gaseous LaCl by PBE0-D3(BJ) (remark: a ground state's spin is unsure) => energy of the triplet relative to the singlet -1.2 kJ/mol
gaseous [VCl4]2 by ωB97M-V//PBE0-D3(BJ) (remark: spin-contaminated; a ground state's spin is unsure) => energy of the triplet relative to the singlet 0.0 kJ/mol
gaseous RuO2(NH2O)(OH) by PBE0-D3(BJ)//ωB97X-D3(BJ) => energy of the triplet relative to the singlet 28.8 kJ/mol
gaseous Rh(NH2NH)Cl2 by PBE0-D3(BJ)//ωB97X-D3(BJ) => energy of the triplet relative to the singlet 23.2 kJ/mol
gaseous Ni(SiH2Cl)Cl by r2SCAN-D4//ωB97X-D3(BJ) (remark: a species has a lower, rearranged form) => energy of the triplet relative to the singlet 43.0 kJ/mol
gaseous [WEt5]2 by PBE0-D3(BJ) (remark: a ground state's spin is unsure) => energy of the triplet relative to the singlet 2.4 kJ/mol
gaseous PtO(CH3)2 by PW6B95-D3(BJ)//ωB97X-D3(BJ) => energy of the triplet relative to the singlet 17.2 kJ/mol
gaseous RhCl3 by r2SCAN-D4//PBE0-D3(BJ) (remark: a ground state's spin is unsure) => energy of the triplet relative to the singlet -21.0 kJ/mol, energy of the quintet relative to the singlet -0.6 kJ/mol